{"formula": "magnesia (MgO)", "case": "(001)-oriented film, thickness t ≈ 8 Å", "xc": "DFT-PBE", "computed VBM–CBM gap [eV]": 3.76}